LC-ωPBE-D3(BJ)/SMD//B3LYP-D4 with no outer waters run on the aqueous equilibrium [V(H2O)6]³⁺ + F⁻ ⇌ [VF(H2O)5]²⁺ + H2O (remark: the same calculation in ωB97M-V/SMD missed its lab check; the method's mean absolute error on like measurements is 8.8 log units) finished: log stability constant (log₁₀ K) at 25 °C = 25.3
PBE0-D3(BJ)/SMD//B3LYP-D4 with no outer waters run on ligand exchange reaction [Cu(H₂O)₆]²⁺ + CH₄N₂O → [Cu(CH₄N₂O)(H₂O)₅]²⁺ + H₂O in water, ligand, in any protonation state: urea (remark: the same calculation in ωB97M-V/SMD missed its lab check; the method's mean absolute error on like measurements is 8.8 log units) finished: log stability constant (log₁₀ K) at 25 °C = 2.8
PBE0-D3(BJ)/SMD//B3LYP-D4 with 12 explicit outer waters run on reaction [In(H₂O)₆]³⁺ + CH₅N ⇌ [In(CH₅N)(H₂O)₅]³⁺ + H₂O in aqueous solution, ligand, in any protonation state: methylamine (remark: the same calculation in ωB97M-V/SMD missed its lab check; the method's mean absolute error on like measurements is 2.2 log units) finished: log stability constant (log₁₀ K) at 25 °C = 6.2
PBE0-D3(BJ)/SMD//B3LYP-D4 with 12 explicit outer waters run on aqueous 1:1 reaction of [Ga(H₂O)₆]³⁺ with the HPO₄²⁻ anion yielding [Ga(H₂PO₄)(OH)(H₂O)₄]⁺ plus H₂O, ligand, in any protonation state: phosphate (remark: the same calculation in ωB97M-V/SMD missed its lab check; the method's mean absolute error on like measurements is 2.2 log units) finished: log stability constant (log₁₀ K) at 25 °C = 3.4
ωB97M-V/SMD//B3LYP-D4 with 12 explicit outer waters plus a DLPNO-CCSD(T) correction found without them run on the aqueous equilibrium [Zn(H2O)6]²⁺ + C3H3N2⁻ ⇌ [Zn(C3H4N2)(OH)(H2O)3]⁺ + 2 H2O, ligand, in any protonation state: imidazole (remark: the same calculation in ωB97M-V/SMD missed its lab check; the method's mean absolute error on like measurements is 2.3 log units) finished: log stability constant (log₁₀ K) at 25 °C = 13.1
ωB97M-V/SMD//B3LYP-D4 with 12 explicit outer waters run on [Ni(H₂O)₆]²⁺ + C₆H₄N₃⁻ = [Ni(C₆H₄N₃)(H₂O)₅]⁺ + H₂O (aqueous), ligand, in any protonation state: benzotriazole (remark: this method missed its lab check; the method's mean absolute error on like measurements is 1.8 log units) finished: log stability constant (log₁₀ K) at 25 °C = 7.9, standard Gibbs free energy of reaction at 25 °C = -45.2 kJ mol⁻¹
PBE0-D3(BJ)/SMD//B3LYP-D4 with 12 explicit outer waters run on the aqueous equilibrium [Ni(H2O)6]²⁺ + C6H15NO3 ⇌ [Ni(C6H15NO3)(H2O)2]²⁺ + 4 H2O, ligand, in any protonation state: triethanolamine (remark: the same calculation in ωB97M-V/SMD missed its lab check; the method's mean absolute error on like measurements is 2.2 log units) finished: log stability constant (log₁₀ K) at 25 °C = 11.0
r2SCAN-D4/SMD//B3LYP-D4 with no outer waters run on reaction [Zn(H₂O)₆]²⁺ + SO₃²⁻ ⇌ [Zn(SO₃)(H₂O)₅] + H₂O in aqueous solution, ligand, in any protonation state: sulfite (remark: the same calculation in ωB97M-V/SMD missed its lab check; the method's mean absolute error on like measurements is 8.8 log units) finished: log stability constant (log₁₀ K) at 25 °C = 16.8